{"formula": "chalcopyrite AuInS2", "xc": "DFT-PBEsol", "remark": "without LO-TO splitting", "top zone-centre optical mode [cm^-1]": 305}
{"formula": "orthorhombic IF3 (iodine(III) fluoride)", "sg": "Cmc21, orthorhombic", "case": "at 1 GPa", "xc": "DFT (LDA)", "remark": "doubtful: it relaxed to a cell whose proportions differ from the given one's by over 8%; without LO-TO splitting", "top zone-centre optical mode [cm^-1]": 553}